DFT results

We ran v2-sregTM on orthorhombic SrCaAg₃ intermetallic (Cmcm) and found that its average DOS within approximately ±0.2 eV of the Fermi level is 0.469 states/eV per atom.